crystal; space group; theory; theoretical direct band gap [eV]; bandgap calculated with spin–orbit coupling (SOC) [eV]
orthorhombic MoNb₂Ag₂O₈F₂; Aem2; HSE06; 2.67; 2.56